At the r2SCAN+rVV10 level, the reaction AlHMe2 → AlMe2* + H* (dissociative adsorption) on uncovered Al(111) surface (surface supercell of 1.10 nm²) shows a Al-H distance at the transition state (a bond that the reaction breaks) of 2.83 Å and a lower bound on the transition state's imaginary frequency of 315 cm-1.